DFT results

Q: What does scalar-relativistic r2SCAN give for a neutral Os atom interacting with a neutral Bi atom in vacuum (lowest electronic state found, unrestricted calculation)?
A: The difference between the numbers of majority- and minority-spin electrons at 0.5 Å is 1, the difference between the numbers of majority- and minority-spin electrons at 0.6 Å is 1, the difference between the numbers of majority- and minority-spin electrons at 0.7 Å is 1, the difference between the numbers of majority- and minority-spin electrons at 0.8 Å is 1, the difference between the numbers of majority- and minority-spin electrons at 0.9 Å is 1 and the difference between the numbers of majority- and minority-spin electrons at 1 Å is 1.

Task: estimate the optB88-vdW//rev-vdW-DF2 result for the reaction Cu(acac)2* → Cu(acac)* + acac* on Al-terminated θ-CuAl2(001) precovered with 2.7 C2H5 per nm² (1.83 nm² cell, acac: acetylacetonate) (remark: the same calculation in rev-vdW-DF2 missed its lab check on clean surfaces' barriers; the surface itself rearranges; a bond is so stretched that an adsorbate may be little more than its pieces; it may split as it lands; the saddle has no imaginary mode on a rigid slab).
Answer: activation barrier relative to the adsorbed reactant 0.27 eV

Q: What does ωB97M(2) with measured sublimation enthalpies give for RuO₄(g) + 4 H₂(g) → Ru(s) + 4 H₂O(g) (remark: the same calculation in ωB97M-V missed its lab check)?
A: The ΔH(298 K) of reaction is -7.31 eV.

Task: estimate the DD-r2SCAN result for the C–B complex (CSi–BSi) in alpha-quartz silica (most stable geometry for each charge state) (remark: the supercell may bias an open shell's anisotropy; not checked against measurements).
Answer: slope of the defect formation energy versus biaxial strain in the (001) plane (tensile positive) for charge state 0 72 meV/%, lowest slope of formation energy vs. tensile strain among defect orientations, uniaxial stress along [100], charge 0 -1 meV/% and rate of change of the formation energy with uniaxial-stress tensile strain along [100], q = 0, highest value over orientations 76 meV/%